Calculated properties

According to MVS, In2Co2Pd3 (C2/m) (-1.5% (100) biaxial strain) has a total magnetic moment per atom of 0.54 μ_B/atom.